With r²SCAN+rVV10, we obtain for YRuGa3 (Pm-3m, cubic) an elongation of the equilibrium shape of 1, a flatness of the equilibrium shape of 1, a mean surface energy of the equilibrium shape of 1.734 J/m², a formation energy of a 5 nm particle of -0.414 eV per atom and a sphericity of the equilibrium shape of 0.98.